Simulation summary

Compound & Symmetry & Case & Functional & Remark & Result \\
\hline
bixbyite In$_2$O$_3$ & Ia-3 & defect pair of a Ga substitutional on In and a C substitutional on O (Ga$_{In}$–C$_{O}$), charge +3, spin 1/2, on the In site with 6 O at a mean 2.19 Å, about C1 symmetry, nucleus: In with 5 O at 2.08 to 2.29 Å, 6.24 Å from the atom with the most spin & PBEsol on HSE06 geometries & probably depends on the cell's size & quadrupolar coupling constant C$_Q$ of ¹¹⁵In 215 MHz; Voronoi spin population of the atom 0.012 electrons \\
amorphous Ga-Zn oxide (Ga:Zn = 5:1) & - & O atom (bonded to 2 Ga and 1 Zn at 1.85 to 1.95 Å), defect-free, quenched sample 8 & LAK on r2SCAN geometries & such values missed their lab check; a learned potential made the glass; the sign means little, as η is near 1 & C_Q(¹⁷O) -3.19 MHz \\